rev-vdW-DF2 gives CH3CH2CH2C/Ru(0001) a closest C(ads)–Ru(surf) contact of 2.02 Å and a maximum C-C bond length within the adsorbate of 1.54 Å.